crystal	space group	theory	volume [Å³ per atom]
cubic Cs2LiYbI6	Fm-3m	r2SCAN+rVV10	41.2